Calculations on Sb substituting for Ge in KGeCl3 (P21/m) (1 in 6) with r2SCAN+D3(BJ) yield a computed maximum gap around the Fermi energy of 1.645 eV and a computed E_gap (HOMO-LUMO) of 1.071 eV.

Calculations on Sb substituting for Bi (site 1 of 2) in NaScBi2O6 (R3) (1 in 8) with r2SCAN (remark: doubtful) yield an energy of substitution of -2.36 eV.

Calculations on ordered Mg0.5Cd0.5O (#59) with r2SCAN (remark: doubtful) yield a reciprocal of the direction-averaged inverse hole effective mass of 1.304 m_0.

With HSE06, we obtain for Pb substituting for Na in NaVO2F2 (P21) (1 in 4) a computed maximum gap around the Fermi energy of 1.795 eV, a computed E_gap (HOMO-LUMO) of 0.000 eV, a total magnetic moment per cell of 1 μB and a maximum local spin moment of 0.302 μB.